crystal & symmetry & method & remark & alloy formation enthalpy from the Ama2 parent compounds AgInS2 and CuInS2 [meV/atom] \\
\hline
CuAg3In4S8 & #6 & HSE06 & doubtful: it includes the strain energy of another functional's geometry & 11.80 \\
CuAgIn2S4 & #40 & PBEsol & - & 10.57 \\